First-principles data

crystal & symmetry & method & result \\
\hline
Zr3MnRh2 & P4/mmm & DFT-r2SCAN & states at the Fermi level 0.72 per eV per atom \\
La2YCoIn & P4/mmm & DFT-r2SCAN & mean interband ε2 from 800 to 2500 nm 38 \\